PET-OMAD-S+D3(BJ) (machine-learned potential) gives MgGa2Se4 in R-3m, #166 a formation energy from the elements of -0.73 eV per atom.
DFT (PBEsol) gives BaTiAs2 in P6_3/mmc, #194 (on the lattice of BaHfAs2) a softest optical mode frequency at q = 0 (negative if unstable) of 58.99 cm⁻¹.
r2SCAN+D3(BJ)-ATM predicts that Ti4Zn in I4/mmm (-1.2% biaxial strain in the (100) plane) has an electronic DOS in a window of about ±0.2 eV centered on the Fermi energy of 1.216 states/eV per atom, a strain energy Es of 3.196 meV atom⁻¹ and an average in-plane stress (tensile positive) of -2.377 GPa.
EAM (force field) gives TiTaNi2Al4 in Pmm2, #25 (remark: doubtful: it relaxed to a cell whose proportions differ from the given one's by over 8%; without LO-TO splitting) a highest optical phonon frequency at Γ of 309 cm⁻¹.